First-principles data

## Ru4Ga4Ge4Si (Cmce)
r²SCAN results
net magnetic moment μ: 0.0 μB/atom

## Ni2HgAl3 (R-3m, No. 166)
r²SCAN results
net magnetic moment μ: 0.0 μB/atom

## Li3(O2)2 (P-6m2)
r²SCAN results
remark: the magnetic order is undecided
net magnetic moment μ: 0.1 μB/atom

## ScTc2SiC (Cmcm)
r²SCAN results
net magnetic moment μ: 0.0 μB/atom

## ordered Sn1.75Si0.25O (C2, No. 5)
r²SCAN results
net magnetic moment μ: 0.0 μB/atom

## CuAuHg (F-43m, No. 216)
r2SCAN+rVV10 results
net magnetic moment μ: 0.0 μB/atom

## In2TeS4 (I4/m, No. 87)
HSE06+D3 results
net magnetic moment μ: 0.0 μB/atom

## TaReTe (F-43m, No. 216)
r²SCAN results
net magnetic moment μ: 0.0 μB/atom